DFT results

Task: estimate the DFT-r2SCAN result for hexagonal BaSrTi₂Te₆ (P-6m2) (remark: doubtful: the cell and its end members may not have kept one structure).
Answer: energy relative to the composition-weighted average of BaTiTe₃ and SrTiTe₃ in their P63/mmc forms 0.928 meV per atom